compound & space group & system & theory & remark & largest principal hole effective mass (HSE06) [m₀] \\
\hline
Ga$_{5}$IrSi$_{3}$O$_{15}$ & P2$_{1}$/m & carriers: both & HSE06 & or more & 50 \\